When interstitial Co in 4H-SiC (total spin moment of 1 μB in the 0 charge state and 0 μB in the -1 charge state) is calculated with DD-r2SCAN (remark: one charge is never the lowest (negative U); such barriers missed their lab check, and real ones can be far lower), the classical barrier for electron capture at charge state 0 (configuration-coordinate diagram) is 0.91 eV, the Marcus electron-capture barrier, q = 0 is 0.70 eV and the Marcus barrier for hole capture in charge state -1 is 2.35 eV.
When a vacancy–F defect pair (V_O–F_O) in monoclinic HfO₂ (P2₁/c, no. 14) (4-fold Hf-coordinated O site (mean distance 2.20 Å) and 3-fold Hf-coordinated O site (mean distance 2.08 Å), total magnetic moment 1 μB for q = +2 and 0 μB for q = +1, metastable configuration for q = +2) is calculated with HSE (remark: the pair isn't bound at some charges; the host also self-traps holes; such barriers missed their lab check, and real ones can be far lower), the classical barrier to hole trapping by the defect in charge state +1, from configuration-coordinate curves is 1.60 eV and the Marcus barrier for hole capture in charge state +1 is 1.45 eV.